crystal & space group & theory & formation energy from the elements [eV atom⁻¹] \\
\hline
AgBa$_{6}$I$_{5}$ & C2/m & r2SCAN+rVV10 & -1.36 \\
Rh$_{3}$Cs$_{2}$O$_{6}$ & C2/m & r2SCAN meta-GGA & -1.12 \\
AuPd$_{5}$Ca$_{8}$ & I-4 & r2SCAN meta-GGA & -0.60 \\
TcHg$_{2}$RbBr$_{8}$ & P-1 & r2SCAN+rVV10 & -0.77 \\